Calculated properties

Compound & Theory & Remark & Dissociation energy at 0 K [eV] \\
\hline
gas-phase dissociation Ta(NtBu)(NEtMe) → Ta(NEtMe) + NtBu & r2SCAN-D4//ωB97X-D3(BJ) & not checked against measurements & 5.79 \\